Computed values

r2SCAN gives 4H-SiC (P63mc) with Bi on 1.56% of the C sites (7.6×10²⁰ cm⁻³) (periodic array of neutral dopants, site beside 4 Si (hexagonal), at the undoped r2SCAN lattice, site symmetry 3m) (remark: the same calculation in HSE06 missed its lab check; another form is close in energy, and other methods may prefer it) a Δm*_opt/m*_opt due to SOC (rigid-band undoped host, same electron count) of 0.0 %.
r2SCAN predicts that Ge-substituted BP (F-43m, B-site dopant fraction 6.25%, dopant concentration 2.7×10²¹ cm⁻³) (regularly spaced neutral dopants, constrained to the pristine r2SCAN cell) (remark: the same calculation in HSE06 missed its lab check) has a Δm*_opt/m*_opt due to SOC (rigid-band undoped host, same electron count) of 0.0 %.